We ran r²SCAN+rVV10 on ordered InTe$_{0.5}$Se$_{0.5}$ (P3m1) and found that its electron band mass is 0.09 m₀.

We ran HSE on Ge$_3$SnSeTe$_3$ (R3m) and found that its calculated smallest valence-to-conduction band gap at the same k-point is 0.937 eV and its reciprocal of the direction-averaged inverse hole effective mass is 0.191 m₀.